DFT results

1. La3Y2, (10-11)-oriented film, approx. thickness: 9 Å, orientation: {733} (parent cubic basis), substitution: Lu for outermost Y: r2SCAN meta-GGA density of states within about 0.2 eV of the Fermi level 1.493 states/eV per atom
2. In2SbSe [P4/mmm], (110) surface, 5.9 Å film: DFT (PBEsol) density of states within about 0.2 eV of the Fermi level 0.301 states/eV per atom
3. Hf4AuC2P [P-6m2, #187], (11-20) facet, 8.3 Å thick: HSE06 hybrid DFT density of states within about 0.2 eV of the Fermi level 0.196 states/eV per atom
4. MgPtGa3 [I4mm, #107], (100) facet, 5.7 Å thick: DFT (PBEsol) (remark: doubtful) density of states within about 0.2 eV of the Fermi level 0.505 states/eV per atom
5. TaPt [P4/nmm]: HSE12s density of states within about 0.2 eV of the Fermi level 0.334 states/eV per atom, mean Fermi velocity 7.202 10⁵ m/s
6. Pd6BBi2 [Fm-3m, #225], (111) facet, 19.3 Å thick: vdW-DF2 density of states within about 0.2 eV of the Fermi level 0.517 states/eV per atom
7. NbMoSi [Pnma, #62], (001) facet, 4.0 Å thick: vdW-DF-cx density of states within about 0.2 eV of the Fermi level 0.935 states/eV per atom
8. LaZnSi [I-4m2, #119], (100) facet, 6.3 Å thick: r2SCAN+SOC density of states within about 0.2 eV of the Fermi level 0.792 states/eV per atom
9. Mo2IrCo [P4/mmm, #123], (110) facet, 7.6 Å thick: DFT-LDA density of states within about 0.2 eV of the Fermi level 1.107 states/eV per atom
10. MoRu6Al5 [Immm], (001) surface, 12.7 Å film: r2SCAN meta-GGA density of states within about 0.2 eV of the Fermi level 0.592 states/eV per atom
11. Sc4AuGa3 [P4/mmm, #123], (110) facet, 9.4 Å thick: DFT (PBEsol) density of states within about 0.2 eV of the Fermi level 0.869 states/eV per atom
12. Fe5Si [P-3m1, #164]: DFT (PBEsol) density of states within about 0.2 eV of the Fermi level 0.800 states/eV per atom, spin polarisation near the Fermi level -12.68 %, shear modulus (Hill average) 99.36 GPa, Young's modulus (Hill average) 260.8 GPa, elastic constant C11 404.0 GPa, elastic constant C12 152.8 GPa